DFT results

| formula | system | functional | remark | electronic energy of the singlet relative to the triplet [eV] |
|---|---|---|---|---|
| gaseous NbS⁻ | triplet, anion of: niobium monosulfide | ωB97M-V//ωB97X-D3(BJ) | the singlet is spin-contaminated, so the true gap is probably about twice this; a ground state's spin is unsure; spin-contaminated | 0.46 |
| gaseous ReCl5 | name: rhenium pentachloride | PBE0-D3(BJ)//ωB97X-D3(BJ) | the singlet is spin-contaminated, so the true gap is probably about twice this | 0.30 |
| gaseous GaO2⁺ | triplet, cation of: gallium dioxide | r2SCAN-D4//ωB97X-D3(BJ) | the singlet is spin-contaminated, so the true gap is probably about twice this; a ground state's spin is unsure | 0.04 |
| gaseous IrClBr3⁻ | triplet, anion of: tribromochloroiridium | B2GP-PLYP-D3(BJ)//ωB97X-D3(BJ) | the singlet is spin-contaminated, so the true gap is probably about twice this | 0.27 |
| gaseous Te(SH)⁺ | triplet, cation of: (sulfanyl)tellurium | B2GP-PLYP-D3(BJ)//ωB97X-D3(BJ) | the singlet is spin-contaminated, so the true gap may differ much; a ground state's spin is unsure | 0.16 |
| gaseous ZrCp(NH2) | name: amido(cyclopentadienyl)zirconium | r2SCAN-D4//ωB97X-D3(BJ) | the singlet is spin-contaminated, so the true gap is probably about twice this | 0.17 |
| gaseous Al(AsH3)⁻ | triplet, anion of: (arsine)aluminium | B2GP-PLYP-D3(BJ)//ωB97X-D3(BJ) | the singlet is spin-contaminated, so the true gap is probably about twice this | 0.12 |
| gaseous MoCl2(OH)⁺ | triplet, cation of: dichloro(hydroxo)molybdenum | B2GP-PLYP-D3(BJ)//ωB97X-D3(BJ) | the singlet is spin-contaminated, so the true gap is probably about twice this | 0.27 |